## Co6B (Pmmn)
DFT (r2SCAN) results
formation enthalpy: -0.05 eV/atom

## Pd$_{2}$O$_{3}$ (No. 64)
DFT (r2SCAN) results
formation enthalpy: -0.46 eV/atom